Q: What does r2SCAN+rVV10 give for KPb2(CO3)2F (P63/mmc)?
A: The bulk over shear modulus is 2.51, the longitudinal sound speed is 3.92 km/s, the transverse sound speed is 2.00 km/s, the mean sound speed is 2.24 km/s, the Debye temperature is 278 K and the minimum lattice thermal conductivity is 0.77 W/(m K).

Q: What does r2SCAN meta-GGA give for KAgF3 (Pnma)?
A: The bulk over shear modulus is 3.27, the longitudinal sound speed is 4.03 km/s, the transverse sound speed is 1.88 km/s, the mean sound speed is 2.11 km/s, the Debye temperature is 249 K and the minimum lattice thermal conductivity is 0.68 W/(m K).